With a test of r2SCAN's magnetic order (no splitting calculated), we obtain for MoMnLiO4F in P-1, no. 2 (remark: not an altermagnet) an average altermagnetic splitting ⟨ΔE⟩ from HSE06 of 0.000 eV. With a test of r2SCAN+U's magnetic order (no splitting calculated), we obtain for lanthanum molybdenum oxide (La2Mo2O7) in I4_1/a, no. 88 (remark: not an altermagnet) an average altermagnetic splitting ⟨ΔE⟩ from HSE06 of 0.000 eV. With a test of r2SCAN+U's magnetic order (no splitting calculated), we obtain for fingerite (V6Cu11O26) (remark: not an altermagnet) an average altermagnetic splitting ⟨ΔE⟩ from HSE06 of 0.000 eV. With a test of r2SCAN+U's magnetic order (no splitting calculated), we obtain for vanadium oxide (V4O5) in I4/m, no. 87 (remark: not an altermagnet) an average altermagnetic splitting ⟨ΔE⟩ from HSE06 of 0.000 eV.